Computed values

[HSE] (110)-oriented orthorhombic Ni5As2 surface (space group Ibam, no. 72), film thickness 10.3 Å: work function φ = 4.68 eV
[r²SCAN] ZrRh2, film, in (100) orientation,, ~11 Å thick, outermost Rh replaced by Ru: work function φ = 3.90 eV